Calculated properties

Task: estimate the LDA result for calcium niobium boride (CaNbB$_4$) in P6/mmm.
Answer: DOS near E$_F$ (about ±0.2 eV) 0.316 states/eV per atom

Q: What does optB88-vdW give for the (10-10) surface of TaWN in P31m (13.5 Å film)?
A: The DOS near E$_F$ (about ±0.2 eV) is 0.573 states/eV per atom.

Task: estimate the PBEsol result for the (11$\bar{2}$0) Fe surface in P6/mmm (3.8 Å film).
Answer: DOS near E$_F$ (about ±0.2 eV) 1.395 states/eV per atom, spin polarization around the Fermi energy -40.06 % and largest atomic spin magnetic moment 2.637 μ_B

Task: estimate the r2SCAN result for a (101) slab of CoCu$_8$ intermetallic in I4/mmm (9.7 Å film).
Answer: DOS near E$_F$ (about ±0.2 eV) 0.376 states/eV per atom, spin polarization around the Fermi energy -13.55 % and largest atomic spin magnetic moment 1.950 μ_B

Task: estimate the AM05 result for NaPoSe$_2$ in I4$_1$/amd.
Answer: DOS near E$_F$ (about ±0.2 eV) 0.224 states/eV per atom

Q: What does r2SCAN give for a (10$\bar{1}$0) slab of manganese aluminum oxide (Mn$_2$AlO$_6$) in P$\bar{3}$1m (16.3 Å film)?
A: The DOS near E$_F$ (about ±0.2 eV) is 0.391 states/eV per atom, the spin polarization around the Fermi energy is 99.96 % and the largest atomic spin magnetic moment is 2.498 μ_B.

Task: estimate the LDA result for a (100) slab of calcium zirconium phosphide (CaZrP) in P4/nmm (6.2 Å film).
Answer: DOS near E$_F$ (about ±0.2 eV) 1.004 states/eV per atom

Task: estimate the r2SCAN result for a (110) slab of Hf$_4$RuZn$_3$ intermetallic in P4/mmm (11.5 Å film).
Answer: DOS near E$_F$ (about ±0.2 eV) 0.668 states/eV per atom

Q: What does rev-vdW-DF2 give for Ca$_2$Ni$_2$Zn intermetallic in Immm?
A: The DOS near E$_F$ (about ±0.2 eV) is 0.519 states/eV per atom.

Task: estimate the PBEsol result for a (100) slab of barium zinc antimonide (BaZn$_2$Sb$_2$) in P4/nmm (7.6 Å film).
Answer: DOS near E$_F$ (about ±0.2 eV) 0.459 states/eV per atom

Q: What does EV93 give for the (100) perovskite LaVO$_3$ surface in Pnma (8.2 Å film) (remark: not the ground state)?
A: The DOS near E$_F$ (about ±0.2 eV) is 0.481 states/eV per atom, the spin polarization around the Fermi energy is 100 % and the largest atomic spin magnetic moment is 1.797 μ_B.

Task: estimate the PBEsol result for a (001) slab of hafnium nickel phosphide (HfNi$_4$P$_2$) in P4$_2$/mnm (5.3 Å film).
Answer: DOS near E$_F$ (about ±0.2 eV) 0.892 states/eV per atom

Q: What does PBEsol give for a thin (001)-oriented layer of MoIr$_2$ intermetallic (about 11 Å thick ({0001} on the underlying hexagonal axes), with Co for the outermost Ir)?
A: The DOS near E$_F$ (about ±0.2 eV) is 1.001 states/eV per atom, the spin polarization around the Fermi energy is -12.52 % and the largest atomic spin magnetic moment is 1.255 μ_B.

Q: What does r2SCAN+rVV10 give for a (110) slab of RuRhZnSn intermetallic in F$\bar{4}$3m (8.7 Å film) (remark: doubtful)?
A: The DOS near E$_F$ (about ±0.2 eV) is 0.562 states/eV per atom.

Q: What does HSE06 give for a (110) slab of YAl intermetallic in Pm$\bar{3}$m (10.1 Å film)?
A: The DOS near E$_F$ (about ±0.2 eV) is 0.389 states/eV per atom.

Q: What does PBEsol give for the (010) Sc$_6$Sb$_3$AsSe$_2$ surface in C2/m (11.8 Å film)?
A: The DOS near E$_F$ (about ±0.2 eV) is 0.495 states/eV per atom.